First-principles data

two hcp ruthenium(0001) electrodes joined by 3.5 fluorine atoms per square nanometre, lower layer first, close-packed rows parallel by r2SCAN (remark: an idealized interface) → mean Bader charge of the interlayer's F atoms -0.65 e, min. F-Ru interatomic distance, d_min 2.04 angstrom